First-principles data

ZnInGaO4 [R3m], F on O's site, ordered model, (1 Ga + 3 Zn)-coordinated O site, charge +1, no free-carrier scattering, 1e20 defects/cm³, 300 K, relaxation-time approximation by PBEsol (partly with r2SCAN force constants) + T-matrix and Boltzmann transport (remark: the same calculation in r2SCAN missed its lab check on dopants that give free carriers; the defect's scattering is probably a little low; the real, disordered material conducts heat much less well) → phonon mean-free-path threshold below which 50% of heat conduction occurs 190 nm